Calculated properties

Ni2SbPO8 [Imm2] | GGA-PBEsol | density of states within about 0.4 eV of the Fermi level 0.283 states/eV per atom | spin polarisation near the Fermi level 7.97 % | largest spin moment on one atom 0.850 μB
CaIrCoSi2 [C2] | r²SCAN | density of states within about 0.4 eV of the Fermi level 0.378 states/eV per atom | energy relative to the I-4m2 order 2.072 meV/atom
ReTa₃S₆Se₂ [Imm2], +1.5% biaxial strain in the (010) plane | optB88-vdW | density of states within about 0.4 eV of the Fermi level 0.389 states/eV per atom
Hf₄CP [I4₁md] | MS0 | density of states within about 0.4 eV of the Fermi level 0.442 states/eV per atom
IrMnSrAs₂ [F222] | optPBE-vdW | density of states within about 0.4 eV of the Fermi level 0.535 states/eV per atom | largest spin moment on one atom 2.697 μB
PtPdZr₂Ge₂ [Pmc2₁] | rev-vdW-DF2 | density of states within about 0.4 eV of the Fermi level 0.299 states/eV per atom
Ga₃ZnMg₂Sr₂Si₄ [Cm] | HSE | density of states within about 0.4 eV of the Fermi level 0.186 states/eV per atom
Fe₂Ca₃O₄Cl₂ [I4/mmm], on the lattice of Sr3Fe2O4Cl2 | HSE | density of states within about 0.4 eV of the Fermi level 0.074 states/eV per atom | spin polarisation near the Fermi level -99.99 % | largest spin moment on one atom 3.704 μB